DFT results

Q: What does HSE06 give for the (100) surface plane of Au6AgIn2 (P4_2/mnm, #136) (17.8 Å film)?
A: The calculated electronic band gap is 0.00 eV.

Q: What does HISS give for the (100) surface plane of ScZrAl (I4mm, #107) (11.0 Å film)?
A: The calculated electronic band gap is 0.00 eV.

Task: estimate the PBEsol result for the (10-10) surface plane of Ag5Al (P-62m, #189) (12.8 Å film).
Answer: calculated electronic band gap 0.00 eV

Task: estimate the HISS result for Sc3Zr (P-6m2, #187).
Answer: calculated electronic band gap 0.00 eV